* BiIrO4 (bismuth iridium oxide) (space group C2/c): HSE06 hybrid DFT maximum absolute site-projected moment within Ir spheres 0.78 μ_B, maximum absolute site-projected moment within O spheres 0.19 μ_B
* KTl2PuBr6 (potassium thallium plutonium bromide) (space group P2_1/c): r²SCAN+U modulus of the Pu atomic spin moment with SO coupling 4.64 μ_B, spin contribution to the total magnetic moment with SOC 4.85 μB per formula unit
* intermetallic MnRhZn2 (space group I4/mmm): r2SCAN meta-GGA average Bader charge of Mn 0.72 e, average Bader charge of Rh -0.89 e, average Bader charge of Zn 0.09 e
* C12H8ClN3OS (space group P-1): HSE06 hybrid DFT theoretical bandgap energy 3.67 eV
* TaAuAl (space group P4/nmm): r2SCAN meta-GGA Ta-5d N(E_F) per eV per Ta atom 0.66, Au-5d N(E_F) per eV per Au atom 0.10, Al-3p N(E_F) per eV per Al atom 0.33
* Zn4MnTe4Se (space group I-4): r²SCAN + SOC magnetocrystalline anisotropy constant 0.012 MJ/m³, E_MCA 0.020 meV per magnetic atom
* Ca2BiF (calcium bismuth fluoride) (space group P2_1/c): r²SCAN shifted to the HSE06 gap + SOC long-wavelength refractive index 2.90, ion-clamped dielectric constant 8.41, n(589 nm) 3.57, optical birefringence (λ → ∞) 0.108, Δn at 589 nm 0.412, direct absorption edge (α = 1 μm⁻¹) 1.34 eV
* Rb2Ca3Br8 (rubidium calcium bromide) (space group C2/m): r²SCAN+rVV10 Pugh ratio (K/G) 3.72, longitudinal sound velocity 2.60 km/s, sound velocity v_T (shear mode) 1.16 km/s, mean sound velocity v_m 1.31 km/s, θ_D 116 K, minimum lattice thermal conductivity κ_min 0.24 W/m·K
* intermetallic Y2CoGa (space group P2_1/m): r2SCAN meta-GGA (remark: metallic, and in good metals electrons carry most of the heat) Pugh ratio (K/G) 2.90, longitudinal sound velocity 4.05 km/s, sound velocity v_T (shear mode) 1.97 km/s, mean sound velocity v_m 2.21 km/s, θ_D 234 K, minimum lattice thermal conductivity κ_min 0.56 W/m·K
* intermetallic Hf2Pt3Ag (space group P4mm): r2SCAN meta-GGA theoretical band gap including spin-orbit coupling 0.00 eV
* HgVTeO6 (space group C2/c): r2SCAN meta-GGA average Bader volume of Hg 20.2 Å3, average Bader volume of V 7.0 Å3, average Bader volume of Te 8.9 Å3, average Bader volume of O 13.9 Å3
* Hf3P2 (space group Pnma): r2SCAN meta-GGA interband imaginary permittivity ε″ at 3 eV 12, interband imaginary permittivity ε″ at 5 eV 10
* SrCuAlSi2 (strontium copper aluminum silicide) (space group I-4m2): r2SCAN meta-GGA Re ε_r at 633 nm wavelength 13, Im(ε) at 633 nm 17
* intermetallic LuTl3 (space group Pm-3m): r2SCAN meta-GGA interband imaginary permittivity ε″ at 3 eV 9.1, interband imaginary permittivity ε″ at 5 eV 4.6
* Ba8HfTi7O24 (space group I4mm): r²SCAN + SOC spin-splitting energy ΔE (VB) 0.00 meV, spin splitting of the conduction band 0.00 meV
* BaCu3Se3 (barium copper selenide) (space group Pm-3n): r2SCAN meta-GGA shear modulus G 7.1 GPa, modulus of elasticity 20.6 GPa, lateral contraction ratio ν 0.45, ρ 6.03 g/cm^3, inverse volume compressibility 65.6 GPa, universal anisotropy index (5G_V/G_R + K_V/K_R − 6) 0.41
* intermetallic Y12Ni6Ga (space group Im-3): r2SCAN meta-GGA formation energy per atom -0.33 eV atom⁻¹
* YBiO2S (space group P3m1): HSE06 hybrid DFT theoretical smallest direct band-gap energy E_g,dir 3.76 eV, theoretical band gap including spin-orbit coupling 2.52 eV, theoretical direct band gap with SOC 3.00 eV
* intermetallic PdPtZnAl (space group F-43m): r2SCAN meta-GGA shortest Pd–Zn bond length 2.64 Å, shortest Pt–Al bond length 2.64 Å, shortest Pt–Zn bond length 2.64 Å
* SrMgF4 (strontium magnesium fluoride) (space group Cmcm): r2SCAN meta-GGA stiffness matrix element C11 163 GPa, stiffness matrix element C12 19.1 GPa, stiffness matrix element C13 60.3 GPa, stiffness matrix element C22 72.6 GPa, stiffness matrix element C23 24.9 GPa, stiffness matrix element C33 131 GPa
* TlMgSbI6 (space group P312): r²SCAN+rVV10 occupation n_6s per Tl atom 2.0, DOS-weighted average of E − E_VBM over occupied Tl 6s states -4.06 eV, occupation n_6p per Tl atom 1.0, occupation n_5s per Sb atom 2.0, DOS-weighted average of E − E_VBM over occupied Sb 5s states -8.14 eV, occupation n_5p per Sb atom 2.4
* intermetallic FeNi14Ru (space group Amm2): r2SCAN meta-GGA average Bader volume of Fe 9.8 Å3, average Bader volume of Ni 10.7 Å3, average Bader volume of Ru 14.1 Å3
* NaAlSeS (space group I2_12_12_1): HSE06 hybrid DFT theoretical bandgap energy 4.17 eV
* Sr2PtSbO6 (space group C2/m): r2SCAN meta-GGA B_0 121 GPa
* CrAsTe (space group Pca2_1): HSE06 hybrid DFT theoretical smallest direct band-gap energy E_g,dir 1.42 eV, theoretical band gap including spin-orbit coupling 1.03 eV
* Tl2Cr2VSe6 (thallium chromium vanadium selenide) (space group C2/m): r2SCAN meta-GGA D(E_F) with spin-orbit interaction 0.27 per eV per atom
* KBaYBr6 (space group P-31c): r²SCAN+rVV10 shifted to the HSE06 gap n_⊥c (λ = 589 nm) 1.77, refractive index along the c axis at 589 nm 1.74
* intermetallic Pd2CuZn6 (space group P6/mmm): r2SCAN meta-GGA interband imaginary permittivity ε″ at 3 eV 12, interband imaginary permittivity ε″ at 5 eV 6.6
* Na6ZnSi2 (space group C2/m): r2SCAN meta-GGA density-of-states mass of conduction electrons 0.61 mₑ, conduction-band effective DOS at 300 K 1.2e+19 cm^-3, gap to the next-higher conduction band 0.77 eV, effective mass (holes) 0.58 mₑ, density of states effective mass of holes 1.3 mₑ, effective DOS N_v (T = 300 K) 3.7e+19 cm^-3
* intermetallic Sc4Pt3Zn (space group R-3m): r2SCAN meta-GGA B_0 130 GPa
* Ba2Mg4Sn3Sb (barium magnesium tin antimonide) (space group P-4m2): r2SCAN meta-GGA Re ε_r at 633 nm wavelength 14, Im(ε) at 633 nm 14
* Mg2Cr3TiS8 (magnesium chromium titanium sulfide) (space group R-3m): r2SCAN meta-GGA volume per atom 19.2 A^3/atom